Calculated properties

1. hafnium titanate (I4_1/a, #88), N_O defect: r2SCAN with HSE06 band edges (remark: further charges may be stable) (+3/+2) triple donor level above the valence band 1.50 eV, (+3/+2) triple donor level below the conduction band 3.47 eV, (+2/-1) transition level above the valence band 1.79 eV, (+2/-1) transition level below the conduction band 3.18 eV
2. Ca6K2Si4O15 (P2/c, #13), O_i defect: r2SCAN with HSE06 band edges (+2/+1) double donor level above the valence band 0.67 eV, (+2/+1) double donor level below the conduction band 5.99 eV, (+1/0) donor level above the valence band 0.98 eV, (+1/0) donor level below the conduction band 5.68 eV, (0/-2) transition level above the valence band 2.70 eV, (0/-2) transition level below the conduction band 3.96 eV